HSE06 run on S-decorated O vacancy near the interface of amorphous SiO2 on amorphous InGaZnO4 (interface model 2), z = 2.3 Å into amorphous InGaZnO4, with z = 0 at interface 1 (remark: one site in one model; this method missed its lab check) finished: isotropic part of the 33S hyperfine tensor at the atom with the largest spin, charge state +1 = 74.0 MHz
HSE06 (partly with r2SCAN force constants) + T-matrix and Boltzmann transport run on rutile GeO2 (P4_2/mnm, no. 136), substitutional yttrium on the germanium site, charge state -1, free-carrier scattering neglected, directionally averaged (remark: the same calculation in r2SCAN missed its lab check on dopants that give free carriers; the defect's scattering is probably a little low) finished: critical defect concentration for a 10% drop in κ_L at room temperature = 2.5e+19 cm^-3, critical defect concentration for a 50% drop in κ_L at room temperature = 4.3e+20 cm^-3